Calculated properties

[PBEsol+SOC] MgZrAuPd (F-43m): density of states N(E) averaged over approximately EF ± 0.2 eV = 0.663 states/eV per atom, average electron speed at the Fermi level = 4.598 10⁵ m/s, modulus of rigidity (Hill average) = 34.40 GPa, E_VRH = 95.09 GPa, C11 = 164.6 GPa, C12 = 119.1 GPa
[optB88-vdW] delafossite PdCoO2 (R-3m), -0.8% biaxial strain in the (10-10) plane: density of states N(E) averaged over approximately EF ± 0.2 eV = 0.168 states/eV per atom, average electron speed at the Fermi level = 5.129 10⁵ m/s, E_strain = 1.941 meV per atom, average in-plane stress (tensile positive) = -3.740 GPa
[PBEsol] tetragonal Pd4PtAg4 (I4/mmm, no. 139), uniaxially strained by +1% along [001]: density of states N(E) averaged over approximately EF ± 0.2 eV = 0.533 states/eV per atom, E_strain = 0.379 meV per atom, stress along the uniaxial loading direction (positive for tension) = 0.819 GPa
[r2SCAN] trigonal Ti4Ga2CN (P-3m1, no. 164) (remark: doubtful: the average over energy may be far from the value at the Fermi level itself, and can even change the other way): density of states N(E) averaged over approximately EF ± 0.2 eV = 0.411 states/eV per atom